DFT results

CdAg5Al10 [Cm], closely spaced impurity pair / LDA (remark: doubtful: it includes the strain energy of another functional's geometry) / interaction energy of the pair (negative for attraction): -0.184 eV
Ta7PbW8 [C2/m], far configuration / r²SCAN (remark: doubtful) / interaction energy of the pair (negative for attraction): -0.170 eV
Na2ZrGe2SO6 [P-1], pair arrangement: intermediate / PBEsol / interaction energy of the pair (negative for attraction): -0.580 eV
Cu4Zn2Sn2CSe7 [Cm], pair arrangement: intermediate / WC (remark: doubtful: it includes the strain energy of another functional's geometry) / interaction energy of the pair (negative for attraction): 0.128 eV